DFT results

Task: estimate the r2SCAN, with a core hole result for CsPa<sub>3</sub>O<sub>2</sub>N<sub>4</sub> (P2<sub>1</sub>/m) (element: N).
Answer: mean N 1s BE (with core hole) 394.46 eV and site-to-site spread in N 1s binding energy (max − min) 0.22 eV